{"formula": "Cu3Au-type PtCu3", "case": "ruthenium-on-platinum substitution (Ru_{Pt}), 1/8 substitution", "xc": "DFT-PBEsol", "substitutional energy [eV]": 1.92}
{"formula": "tetragonal RbO8", "sg": "P4/mmm, No. 123", "case": "neutral oxygen-site vacancy (V_{O}), calculated in a cell of 36 atoms", "xc": "DFT (LDA)", "electronic density of states near the Fermi level (within about 0.4 eV) [states/eV per atom]": 0.380}
{"formula": "TiTaZnC", "sg": "R3m", "case": "(11-20) surface, 4.6 Å film", "xc": "DFT-PBEsol", "γ_surf [J m-2]": 2.63}
{"formula": "monoclinic TiPd2Au4", "sg": "C2/m, No. 12", "xc": "DFT-r2SCAN", "a-axis length [Å]": 9.172, "b [Å]": 3.919, "cell parameter along the c axis [Å]": 6.423, "mass per unit volume [g/cm³]": 15.21, "average distance from each atom to its closest neighbor [Å]": 2.778, "∠(a, c) of the conventional cell [degrees]": 97.58}
{"formula": "YSc2In3N6", "sg": "Pmmm", "case": "O substituting for N (next to 2 In and 4 Sc), 1 in 12", "xc": "DFT-PBEsol", "substitutional energy [eV]": -2.63}
{"formula": "orthorhombic MgHgSe2", "sg": "Pna2_1, No. 33", "case": "(100) surface plane, 14.8 Å thin film", "xc": "TM", "remark": "doubtful: it includes the strain energy of another functional's geometry", "γ_surf [J m-2]": 0.32}
{"formula": "rhombohedral RuTlF6", "sg": "R-3m, No. 166", "case": "(11-20) surface plane, 15.5 Å thin film", "xc": "DFT-HSE06", "γ_surf [J m-2]": 0.06}
{"formula": "triclinic VHf4TaC6", "sg": "P1, No. 1", "case": "neutral hafnium-site vacancy (v_{Hf}) (site 2 of 4), 36-atom simulation cell, with respect to the elemental phases", "xc": "mBEEF", "remark": "doubtful: it includes the strain energy of another functional's geometry", "energy of formation [eV]": 7.36}
{"formula": "tetragonal V3Te2", "sg": "I4/mmm, No. 139", "case": "2D form, thickness 1 layer", "xc": "r2SCAN+D3(BJ)", "energy of cleavage [J m-2]": 0.65}
{"formula": "Ru2CuO6", "sg": "P42/mnm", "case": "neutral Cu-on-Ru antisite, 36-atom cell, from the pure elements", "xc": "DFT-HSE06", "remark": "doubtful: it includes the strain energy of another functional's geometry", "energy of formation [eV]": 3.52}
{"formula": "rhombohedral Mn2Fe2Co", "sg": "R-3m, No. 166", "xc": "MEAM (force field)", "Hill-averaged shear modulus G_H [GPa]": 48.84, "polycrystalline Young's modulus (Hill) [GPa]": 133.4, "second-order elastic constant C11 [GPa]": 249.7, "second-order elastic constant C12 [GPa]": 128.7, "second-order elastic constant C13 [GPa]": 114.2, "second-order elastic constant C33 [GPa]": 279.7}
{"formula": "orthorhombic Ge3O4", "sg": "Pbam, No. 55", "case": "(010) surface plane, 20.9 Å thin film", "xc": "SG4", "E_vac − E_CBM [eV]": 3.79}
{"formula": "rhombohedral Sc3TiFe8", "sg": "R3m, No. 160", "xc": "SOGGA", "remark": "doubtful", "electronic density of states near the Fermi level (within about 0.4 eV) [states/eV per atom]": 0.815, "DOS spin polarization near E_F [%]": 5.03, "maximum site-projected spin moment [μ_B]": 1.911}
{"formula": "YAl", "case": "(001) film, about 11 Å thick, with Ga for the outermost Al", "xc": "DFT (LDA)", "calculated band gap [eV]": 0.00}
{"formula": "Sr2Pd", "sg": "I4/mcm", "case": "(101) surface, 12.7 Å film", "xc": "DFT-PBEsol", "electronic density of states near the Fermi level (within about 0.2 eV) [states/eV per atom]": 0.570}
{"formula": "tetragonal SrTiO3", "sg": "I4/mcm", "case": "Gd substituting for Ti, 1 in 8", "xc": "DFT-r2SCAN", "substitutional energy [eV]": 3.81}